We ran PET-MAD-S 1.6+D3(BJ) (machine-learned potential) on a sheet of SbAt3 (space group R-3) (1 layer) and found that its heat of formation is -0.30 eV/atom. When CaPtGe (space group P-62m) is calculated with vdW-DF2 (remark: doubtful: it includes the strain energy of another functional's geometry), the heat of formation is -0.81 eV/atom. We ran PET-OMat-S (machine-learned potential) on In4Cu4BiSb3 (space group P-43m) and found that its heat of formation is 0.04 eV/atom. When RaMnSbF (space group P4/nmm) is calculated with PBEsol (remark: not the ground state), the heat of formation is -1.54 eV/atom. We ran revTPSS on CaSb (space group P63/mmc) (remark: doubtful: it includes the strain energy of another functional's geometry) and found that its heat of formation is -0.94 eV/atom. We ran optPBE-vdW on Ga5Al3As4Sb4 (space group Cm) (remark: doubtful: it includes the strain energy of another functional's geometry) and found that its heat of formation is -0.26 eV/atom. When Ag$_{5}$Ga$_{4}$ (space group I4/mmm) is calculated with WC (remark: doubtful: it includes the strain energy of another functional's geometry), the heat of formation is 0.01 eV/atom. When CsRbNiCl$_{5}$ (space group Imm2) is calculated with r2SCAN, the heat of formation is -1.54 eV/atom. When TaCo$_{6}$Si$_{6}$ (space group P6/mmm) is calculated with PET-OMat-S (machine-learned potential), the heat of formation is -0.50 eV/atom. When Ge$_{2}$ZrF$_{8}$ (space group C2/m) is calculated with rev-vdW-DF2, the heat of formation is -2.88 eV/atom. We ran OFR2 on IrCoRhAl$_{4}$ (space group Amm2) and found that its heat of formation is -0.76 eV/atom. We ran BEEF-vdW on ScGe2 (space group Cmcm) (remark: doubtful: it includes the strain energy of another functional's geometry) and found that its heat of formation is -0.51 eV/atom.